Calculated properties

monoclinic HfO2, complex formed by hydrogen at an interstitial site and hydrogen at an interstitial site (H(i)–H(i)), total magnetic moment 1 μB for q = +1 and 0 μB for q = 0, metastable configuration at q = 0
functional: HSE06
remark: one charge is never the lowest (negative U); a lower electronic state was found; such barriers missed their lab check, and real ones can be far lower
classical thermal barrier for electron capture from the 1D configuration-coordinate model, starting charge state +1: 0.04 eV
non-radiative electron-capture barrier by Marcus theory, starting from charge state +1: 0.05 eV